Computed values

| compound | case | method | remark | mean Z*aa(Ti) [e] | average Z*bb(Ti) [e] | avg. Ti Born effective charge (BEC, cc component) [e] | mean Z*aa(Ta) [e] | average Z*bb(Ta) [e] | avg. Ta Born effective charge (BEC, cc component) [e] |
|---|---|---|---|---|---|---|---|---|---|
| rutile TiO2 with 1 Zn for Ti and 2 Ta for Ti in 16 formula units | lowest arrangement found, stress-free, space group Cm, the ideal rutile cell's axes a ≤ b | PBEsol on r²SCAN+rVV10 geometries | not checked against measurements; the rutile cell can't hold a distortion that may lower it | 6.06 | 6.06 | 7.42 | 7.63 | 7.63 | 8.28 |